Relaxed structures from a DFT study of NbN (Fm-3m); under a constant hydrostatic pressure of 8 GPa, in shear on (110) along [1-10]

They can include metastable forms, forms that only their symmetry keeps from distorting, and reference structures, such as a clean host or a free molecule. Many lattices were held, and may come from another functional.

The crystal (NbN), relaxed in r2SCAN with the lattice free, under a hydrostatic pressure of 8 GPa:
{"group": "Fm-3m", "cell": {"a": 4.377}, "sites": [["N", "4b", 0, 0, 0.5], ["Nb", "4a", 0, 0, 0]]}

The crystal (NbN), relaxed in r2SCAN with its shear strain held at 1.4% and its other strains free, under a hydrostatic pressure of 8 GPa:
{"group": "C2/m", "cell": {"a": 4.347, "b": 4.376, "c": 3.094, "beta": 134.58}, "sites": [["N", "2b", 0, 0.5, 0], ["Nb", "2a", 0, 0, 0]]}

The crystal (NbN), relaxed in r2SCAN with its shear strain held at 3.5% and its other strains free, under a hydrostatic pressure of 8 GPa:
{"group": "C2/m", "cell": {"a": 4.307, "b": 4.374, "c": 3.092, "beta": 133.85}, "sites": [["N", "2b", 0, 0.5, 0], ["Nb", "2a", 0, 0, 0]]}

The crystal (NbN), relaxed in r2SCAN with its shear strain held at 7% and its other strains free, under a hydrostatic pressure of 8 GPa:
{"group": "C2/m", "cell": {"a": 4.248, "b": 4.37, "c": 3.082, "beta": 132.41}, "sites": [["N", "2b", 0, 0.5, 0], ["Nb", "2a", 0, 0, 0]]}

The crystal (NbN), relaxed in r2SCAN with its shear strain held at 10.5% and its other strains free, under a hydrostatic pressure of 8 GPa:
{"group": "C2/m", "cell": {"a": 4.206, "b": 4.357, "c": 3.073, "beta": 130.78}, "sites": [["N", "2b", 0, 0.5, 0], ["Nb", "2a", 0, 0, 0]]}

The crystal (NbN), relaxed in r2SCAN with its shear strain held at 14% and its other strains free, under a hydrostatic pressure of 8 GPa:
{"group": "C2/m", "cell": {"a": 4.178, "b": 4.34, "c": 3.062, "beta": 128.98}, "sites": [["N", "2b", 0, 0.5, 0], ["Nb", "2a", 0, 0, 0]]}

The crystal (NbN), relaxed in r2SCAN with its shear strain held at 21% and its other strains free, under a hydrostatic pressure of 8 GPa:
{"group": "C2/m", "cell": {"a": 4.209, "b": 4.279, "c": 2.887, "beta": 122.1}, "sites": [["N", "2b", 0, 0.5, 0], ["Nb", "2a", 0, 0, 0]]}

The crystal (NbN), relaxed in r2SCAN with its shear strain held at 19.25% and its other strains free, under a hydrostatic pressure of 8 GPa:
{"group": "C2/m", "cell": {"a": 4.165, "b": 4.309, "c": 3.004, "beta": 125.33}, "sites": [["N", "2b", 0, 0.5, 0], ["Nb", "2a", 0, 0, 0]]}

The crystal (NbN), relaxed in r2SCAN with its shear strain held at 17.5% and its other strains free, under a hydrostatic pressure of 8 GPa:
{"group": "C2/m", "cell": {"a": 4.166, "b": 4.319, "c": 3.026, "beta": 126.61}, "sites": [["N", "2b", 0, 0.5, 0], ["Nb", "2a", 0, 0, 0]]}

The crystal (NbN), relaxed in PBEsol with the lattice free, under a hydrostatic pressure of 8 GPa:
{"group": "Fm-3m", "cell": {"a": 4.347}, "sites": [["N", "4b", 0, 0, 0.5], ["Nb", "4a", 0, 0, 0]]}

The crystal (NbN), relaxed in PBEsol with its shear strain held at 1.4% and its other strains free, under a hydrostatic pressure of 8 GPa:
{"group": "C2/m", "cell": {"a": 4.318, "b": 4.347, "c": 3.074, "beta": 134.57}, "sites": [["N", "2b", 0, 0.5, 0], ["Nb", "2a", 0, 0, 0]]}

The crystal (NbN), relaxed in PBEsol with its shear strain held at 3.5% and its other strains free, under a hydrostatic pressure of 8 GPa:
{"group": "C2/m", "cell": {"a": 4.278, "b": 4.345, "c": 3.071, "beta": 133.85}, "sites": [["N", "2b", 0, 0.5, 0], ["Nb", "2a", 0, 0, 0]]}

The crystal (NbN), relaxed in PBEsol with its shear strain held at 7% and its other strains free, under a hydrostatic pressure of 8 GPa:
{"group": "C2/m", "cell": {"a": 4.221, "b": 4.34, "c": 3.062, "beta": 132.41}, "sites": [["N", "2b", 0, 0.5, 0], ["Nb", "2a", 0, 0, 0]]}

The crystal (NbN), relaxed in PBEsol with its shear strain held at 10.5% and its other strains free, under a hydrostatic pressure of 8 GPa:
{"group": "C2/m", "cell": {"a": 4.18, "b": 4.326, "c": 3.056, "beta": 130.83}, "sites": [["N", "2b", 0, 0.5, 0], ["Nb", "2a", 0, 0, 0]]}

The crystal (NbN), relaxed in PBEsol with its shear strain held at 14% and its other strains free, under a hydrostatic pressure of 8 GPa:
{"group": "C2/m", "cell": {"a": 4.152, "b": 4.309, "c": 3.051, "beta": 129.14}, "sites": [["N", "2b", 0, 0.5, 0], ["Nb", "2a", 0, 0, 0]]}

The crystal (NbN), relaxed in PBEsol with its shear strain held at 21% and its other strains free, under a hydrostatic pressure of 8 GPa:
{"group": "C2/m", "cell": {"a": 4.129, "b": 4.274, "c": 3.003, "beta": 124.82}, "sites": [["N", "2b", 0, 0.5, 0], ["Nb", "2a", 0, 0, 0]]}

The crystal (NbN), relaxed in PBEsol with its shear strain held at 24.5% and its other strains free, under a hydrostatic pressure of 8 GPa:
{"group": "C2/m", "cell": {"a": 4.178, "b": 4.23, "c": 2.884, "beta": 120.66}, "sites": [["N", "2b", 0, 0.5, 0], ["Nb", "2a", 0, 0, 0]]}

The crystal (NbN), relaxed in PBEsol with its shear strain held at 17.5% and its other strains free, under a hydrostatic pressure of 8 GPa:
{"group": "C2/m", "cell": {"a": 4.134, "b": 4.291, "c": 3.034, "beta": 127.13}, "sites": [["N", "2b", 0, 0.5, 0], ["Nb", "2a", 0, 0, 0]]}

The crystal (NbN), relaxed in RPBE with the lattice free, under a hydrostatic pressure of 8 GPa:
{"group": "Fm-3m", "cell": {"a": 4.404}, "sites": [["N", "4b", 0, 0, 0.5], ["Nb", "4a", 0, 0, 0]]}

The crystal (NbN), relaxed in RPBE with its shear strain held at 1.4% and its other strains free, under a hydrostatic pressure of 8 GPa:
{"group": "C2/m", "cell": {"a": 4.374, "b": 4.404, "c": 3.114, "beta": 134.58}, "sites": [["N", "2b", 0, 0.5, 0], ["Nb", "2a", 0, 0, 0]]}

The crystal (NbN), relaxed in RPBE with its shear strain held at 3.5% and its other strains free, under a hydrostatic pressure of 8 GPa:
{"group": "C2/m", "cell": {"a": 4.334, "b": 4.401, "c": 3.112, "beta": 133.86}, "sites": [["N", "2b", 0, 0.5, 0], ["Nb", "2a", 0, 0, 0]]}

The crystal (NbN), relaxed in RPBE with its shear strain held at 7% and its other strains free, under a hydrostatic pressure of 8 GPa:
{"group": "C2/m", "cell": {"a": 4.276, "b": 4.395, "c": 3.104, "beta": 132.45}, "sites": [["N", "2b", 0, 0.5, 0], ["Nb", "2a", 0, 0, 0]]}

The crystal (NbN), relaxed in RPBE with its shear strain held at 10.5% and its other strains free, under a hydrostatic pressure of 8 GPa:
{"group": "C2/m", "cell": {"a": 4.235, "b": 4.38, "c": 3.1, "beta": 130.91}, "sites": [["N", "2b", 0, 0.5, 0], ["Nb", "2a", 0, 0, 0]]}

The crystal (NbN), relaxed in RPBE with its shear strain held at 14% and its other strains free, under a hydrostatic pressure of 8 GPa:
{"group": "C2/m", "cell": {"a": 4.207, "b": 4.361, "c": 3.1, "beta": 129.28}, "sites": [["N", "2b", 0, 0.5, 0], ["Nb", "2a", 0, 0, 0]]}

The crystal (NbN), relaxed in RPBE with its shear strain held at 21% and its other strains free, under a hydrostatic pressure of 8 GPa:
{"group": "C2/m", "cell": {"a": 4.18, "b": 4.325, "c": 3.067, "beta": 125.26}, "sites": [["N", "2b", 0, 0.5, 0], ["Nb", "2a", 0, 0, 0]]}

The crystal (NbN), relaxed in RPBE with its shear strain held at 24.5% and its other strains free, under a hydrostatic pressure of 8 GPa:
{"group": "C2/m", "cell": {"a": 4.233, "b": 4.277, "c": 2.943, "beta": 121.0}, "sites": [["N", "2b", 0, 0.5, 0], ["Nb", "2a", 0, 0, 0]]}

The crystal (NbN), relaxed in RPBE with its shear strain held at 17.5% and its other strains free, under a hydrostatic pressure of 8 GPa:
{"group": "C2/m", "cell": {"a": 4.188, "b": 4.343, "c": 3.091, "beta": 127.43}, "sites": [["N", "2b", 0, 0.5, 0], ["Nb", "2a", 0, 0, 0]]}
